Calculated properties

When the carbon–hydrogen complex (C_{i}–H_{i}) in 4H-silicon carbide (space group P63mc, #186) (4H stacking, Q = 0 e, electron spin 1/2, symmetry ≈ Cs) is calculated with PBEsol on HSE06 geometries, the net spin on all the C atoms is 0.78 electrons, the net spin on all the H atoms is 0.01 electrons and the net spin on all the Si atoms is 0.21 electrons.